Calculated properties

Crystal	Space group	Case	Method	Remark	Result	experimental value
monoclinic Hf1 Mn1 N2	P2/c	-	r2SCAN	-	calculated band gap 0.50 eV	-
Li2PbCl6	C2	-	r2SCAN+rVV10	-	theoretical density 3.42 g/cm3; cohesive energy of the solid 3.01 eV per atom	-
Li2PtSn	F-43m	(331) surface	r2SCAN	-	specific surface energy 0.89 J/m^2	-
orthorhombic Ga1 Ti2 Zr1	Amm2	-	r2SCAN	the magnetic order is undecided	net spin moment 0.17 Bohr magnetons per atom	-
GaAs, doped with 10^17.9 cm⁻³ Mg, grown at 875 °C with anion share 0.5	-	-	VASP (PBEsol)	-	log₁₀ of the valence-band hole concentration in cm⁻³ 17.85; common logarithm of the compensating charge per cubic centimetre 14.18; μ − μ_sat -0.622 eV	-
CaCu5-type SrCu5	P6/mmm	-	r2SCAN	-	theoretical density 7.16 g/cm3; ΔE vs. competing phases -6 meV/atom; cohesive energy of the solid 3.59 eV per atom; N(EF) 0.47 per eV per atom	-
tetragonal Ga3 S8 Tl1 Zn2	P-4	-	r2SCAN+rVV10	-	mean atomic volume 21.7 Å3/atom	-
orthorhombic Cs1 F6 In1 Zn1	Imma	-	r2SCAN	-	ΔEf -2.83 eV per atom	-
rhombohedral sodium orthovanadate (Na3VO4)	R3c	-	r2SCAN	-	theoretical density 2.75 g/cm3; ΔE vs. competing phases 27 meV/atom; cohesive energy of the solid 4.72 eV per atom	Na3VO4 (cubic): density 2.722 g/cm³
H2O adsorbed on NaF(001) under −2% strain	-	-	PBE-D3	-	adsorbate–site distance 2.57 Å; VL shift 0.061 eV	-
tetragonal Au3 Cd1(1 1 4) surface	I4/mmm	-	PBE	-	work function φ 4.81 eV	-
tetragonal Se1 Si1 Th1	I4/mmm	-	r2SCAN	-	ΔEf -1.35 eV per atom	-